Calculated properties

- Pt6Sn2B [Fm-3m]: Meep, on r2SCAN WGP extinction ratio at 193 nm 23.0 dB, TM transmittance of the wire-grid polarizer at 193 nm 30 %
- Cs2ICl5 [P21/m], (010) surface: r2SCAN specific surface energy 0.1 J/m2